{"formula": "tantalum disilicide", "sg": "#180", "case": "Zn substitutional on Si (ZnSi), rich limits set by the pure elements or spontaneous vacancies, ignoring other compounds", "xc": "RPBE on r2SCAN geometries", "remark": "not checked against measurements", "Zn impurity formation energy in the Ta-rich limit, referenced to bulk Zn [eV]": -0.01, "Zn impurity formation energy in the Si-rich limit, referenced to bulk Zn [eV]": 0.65}
{"formula": "porous OSG (SiCOH) with CH3/Si = 2/3 (Si₂₇C₁₈O₄₅H₅₄ cell)", "case": "one Ar atom, at one cell's lowest site, centred 2.91 Å from the nearest atom of the undisturbed glass, closest contact Ar to H 3.00 Å", "xc": "rev-vdW-DF2 on r2SCAN+rVV10 geometries", "remark": "not checked against measurements; the glass is a bond-switching model", "gas insertion energy E_ins (w.r.t. the free gas, negative for binding) [eV]": -0.20}
{"formula": "Al3Sc", "sg": "Pm-3m", "case": "Zn on Sc's site", "xc": "optB86b-vdW on r2SCAN geometries", "remark": "not checked against measurements", "solution energy of Zn relative to bulk Zn and bulk Sc [eV]": 2.73}
{"formula": "amorphous sp²-bonded BN", "case": "one HF molecule, at one cell's lowest site, centred 2.72 Å from the nearest atom of the undisturbed glass, closest contact H to N 1.74 Å", "xc": "r2SCAN+rVV10", "remark": "not checked against measurements; the glass is a bond-switching model; for the intact gas, which may also react with the glass", "gas insertion energy E_ins (w.r.t. the free gas, negative for binding) [eV]": -0.78, "ZPE term in the dissolution energy [eV]": 0.07}